gas-phase reaction AlH2I → AlH + HI by ωB97M-V => magnitude of the imaginary vibrational wavenumber at the saddle point 659 cm^-1, breaking Al-H bond distance at the TS 1.728 angstrom, breaking Al-I bond distance at the TS 3.019 angstrom, I-H bond length in the transition state (forming bond) 1.907 angstrom
gas-phase reaction MoEt6 + H2O → MoEt5(OH) + C2H6 by PBE0-D3(BJ) => modulus of the imaginary harmonic frequency of the transition structure 1236 cm^-1, transition-state O-H bond length (bond being broken) 1.208 angstrom, transition-state Mo-C bond length (bond being broken) 2.514 angstrom, forming C-H bond length in the transition state 1.413 angstrom, forming Mo-O bond length in the transition state 2.232 angstrom